DFT results

DFT (PBEsol) predicts that Cs3RbOBr2 in Immm has a mixing energy relative to Rb4OBr2 and Cs4OBr2 in the I4/mmm structure of -10.87 meV atom⁻¹.